Computed values

With BEEF-vdW, we obtain for zircon-type cerium vanadate a formation energy from the elements of -3.04 eV per atom.
In experiments on Ca3Al2Si3O12 (Ia-3d), the formation enthalpy is -6646.2 kJ/mol (grossular, 298 K). Calculations on grossular (Ca3Al2Si3O12) with revPBE yield a formation energy from the elements of -2.84 eV per atom.